DFT results

crystalline TiN on amorphous HfO2 with 4.5 O/nm² between them by DFT (r2SCAN) (remark: a learned potential made the glass; this method failed its lab check) → effective work function of the metal on the dielectric 5.116 eV
crystalline WAlC2 electrode on a-ZrO2, interfacial oxygen 4.5 nm⁻² by DFT (r2SCAN) (remark: a learned potential made the glass; this method failed its lab check) → effective work function of the metal on the dielectric 3.923 eV